tetragonal SnCu3Pt4 (space group #139), neutral nitrogen in an interstitial position, 32-atom supercell, referenced to the pure elements / BEEF-vdW (remark: doubtful: it includes the strain energy of another functional's geometry) / ΔE_f: 3.86 eV
LT-PtTiGe, palladium-for-titanium substitution, substitution level 1/8 / DFT-HSE06 / calculated largest gap near E_F: 0.711 eV / calculated highest occupied to lowest unoccupied eigenvalue gap: 0.056 eV
orthorhombic Mo3W2Nb (space group #65), (010)-oriented surface, 4.7 Å thick layer / DFT-PBEsol / surface energy per unit area: 4.19 J/m^2
B2 CoTi (space group #221), chromium-for-titanium substitution, substitution level 1/16 / DFT-PBEsol / near-Fermi-level density of states (DOS, window half-width ≈ 0.4 eV): 1.078 states/eV per atom / spin polarisation near the Fermi level: 13.39 % / net spin magnetic moment per cell: 14.49 μB / highest spin magnetic moment among all atomic sites: 2.500 μB
tetragonal Pd4Sr2P3Sb (space group #115), tin-for-antimony substitution, substitution level 1/4 / DFT-HSE06 / substitution energy E_sub: 0.11 eV
tetragonal MnGa2O4 (manganese gallium oxide) (space group #82), neutral vacant oxygen site, 35-atom supercell, referenced to the pure elements / DFT-r2SCAN / ΔE_f: 4.18 eV
tetragonal OsYRa2O6 (space group #139), neutral yttrium-on-radium antisite, 40-atom supercell, referenced to the pure elements / r2SCAN+rVV10 (remark: not the ground state) / ΔE_f: 0.85 eV
L21 GaCo2Nb, (110)-oriented surface, 6.2 Å thick layer / PBEsol+DMFT / maximum long-time d-shell magnetic moment in the paramagnetic phase: 0.275 μB / largest unscreened (instantaneous) d-shell local moment: 1.745 μB / m*/m_band: 1.415
cubic In2Sc6N (space group #225), neutral vacant indium site, 36-atom supercell, referenced to the pure elements / DFT-HSE06 (remark: doubtful: it includes the strain energy of another functional's geometry) / ΔE_f: 3.86 eV
orthorhombic Zn2Cd2S3Se (space group #38), neutral vacant zinc site, calculated in a cell of 32 atoms / DFT-r2SCAN / average outward relaxation of the first-neighbor shell around the defect: -0.032 Å / greatest distance moved by any host atom: 0.238 Å
TiPdGe (space group P-6m2), (11-20) surface, 4.3 Å film / rMS-RPBEl (remark: doubtful: it includes the strain energy of another functional's geometry) / surface energy per unit area: 1.61 J/m^2
tetragonal BiYLa (space group #139) / DFT-PBEsol / formation energy from the elements: -0.74 eV/atom
tetragonal AlCuAgTi (space group #99), (110)-oriented surface, 6.0 Å thick layer / DFT (LDA) / near-Fermi-level density of states (DOS, window half-width ≈ 0.2 eV): 0.925 states/eV per atom
orthorhombic CoNbAs (space group #62), neutral cobalt-on-niobium antisite, 24-atom supercell, referenced to the pure elements / SevenNet-0 (machine-learned potential) / ΔE_f: 1.31 eV
orthorhombic LaMgNO (space group #26), neutral vacant oxygen site, calculated in a cell of 32 atoms / DFT-HSE06 (remark: doubtful: the result may have an error that comes from the set-up or the analysis) / average outward relaxation of the first-neighbor shell around the defect: 0.011 Å
Sc4TiN4 (space group I4/m) / PET-OMat-S (machine-learned potential) / volume: 12.5 Å3/atom
triclinic LiRbH2BrCl3 (space group #1) / DFT-PBEsol / formation energy from the elements: -1.23 eV/atom
lithium niobite (LiNbO2), boron-for-oxygen substitution, substitution level 1/16 / DFT-r2SCAN / net spin magnetic moment per cell: 0.919 μB / highest spin magnetic moment among all atomic sites: 0.235 μB
Ga5AlP6 (space group Pmm2), Se substituting for P (site 1 of 4), 1 in 12 / r2SCAN+D4 / substitution energy E_sub: 0.92 eV
tetragonal Bi2Eu3S4F4 (space group #139) / rVV10 / formation energy from the elements: -2.45 eV/atom
rhombohedral Ga4ZnMgO8 (space group #160), neutral vacant gallium site (6-fold site), 56-atom supercell, referenced to the pure elements / PET-OMat-S (machine-learned potential) / ΔE_f: 8.34 eV
hexagonal NbTaCN (space group #186), neutral vacant carbon site, calculated in a cell of 32 atoms / HSEsol / near-Fermi-level density of states (DOS, window half-width ≈ 0.4 eV): 0.259 states/eV per atom
Ba3InS4Cl (space group I4/mcm), neutral O interstitial, 36-atom cell / r2SCAN+D4 / calculated largest gap near E_F: 3.228 eV / calculated highest occupied to lowest unoccupied eigenvalue gap: 3.228 eV
InAl3PAs3 (space group P3m1), (11-20) surface, 4.0 Å film / DFT-HSE06 / surface energy per unit area: 0.56 J/m^2
orthorhombic CrLaB4 (space group #65) / PET-OMat-S (machine-learned potential) / volume: 10.8 Å3/atom
monoclinic Pt2TiTa2Se10 (space group #8) / rVV10 / near-Fermi-level density of states (DOS, window half-width ≈ 0.4 eV): 0.378 states/eV per atom
monoclinic Ta2Al4C5 (space group #12) / DFT-HSE06 / near-Fermi-level density of states (DOS, window half-width ≈ 0.4 eV): 0.099 states/eV per atom
orthorhombic AlGa4InP6 (space group #25) / DFT (LDA) / calculated largest gap near E_F: 1.347 eV / calculated highest occupied to lowest unoccupied eigenvalue gap: 1.347 eV
tetragonal SnPb4Se2Te3 (space group #107) / DFT-PBEsol (remark: without LO-TO splitting) / top zone-centre optical mode: 130 cm-1
tetragonal Ni3CuY2Ge4 (space group #115) / SOGGA11 / near-Fermi-level density of states (DOS, window half-width ≈ 0.4 eV): 0.458 states/eV per atom
BaAu2AlSn (space group P4/nmm), neutral Sn-on-Au antisite (4-fold site), 30-atom cell, from the pure elements / DFT-HSE06 (remark: doubtful: it includes the strain energy of another functional's geometry) / ΔE_f: 0.44 eV
PdNi2Zn3 (space group P4/mmm), (110) surface, 5.9 Å film / GAM (remark: doubtful) / near-Fermi-level density of states (DOS, window half-width ≈ 0.2 eV): 0.407 states/eV per atom